DFT results

PBE0-D3(BJ) on r2SCAN+rVV10 geometries run on low-density a-SiO2, reaction Si-O + H2O → Si-OH + H-O of one molecule with one Si-O bond, lowest located in a site search for this bond type (remark: barely checked against measurements; the glass is a bond-switching model; probably about 0.2 eV too low, to judge by coupled cluster on molecules) finished: transition-state energy relative to the gas-phase molecule and pristine glass = 0.49 eV